Simulation summary

| compound | space group | theory | result |
|---|---|---|---|
| Ti₄CuAlC₂ | P6̄m2, #187 | DFT (r2SCAN) | permittivity at 633 nm (ε1) 4.3; permittivity at 633 nm (ε2) 13 |
| Cs₂LiRhCl₆ | P3̄m1, #164 | r²SCAN+SOC | valence spin splitting 0.00 meV; valence spin splitting coefficient α 0.00 eV Å; conduction spin splitting 0.00 meV; conduction spin splitting coefficient α 0.00 eV Å |
| Mn(OH)Br | C2/m, #12 | hybrid DFT (HSE06) | calculated least direct gap 4.38 eV |
| Zn₂CrTa₂O₈ | P1̄, #2 | r²SCAN+U | elastic constant (C24) -15.5 GPa; elastic constant (C25) 4.9 GPa; elastic constant (C26) 10.7 GPa; elastic constant (C34) -14.3 GPa; elastic constant (C35) 13.3 GPa; elastic constant (C36) 6.5 GPa |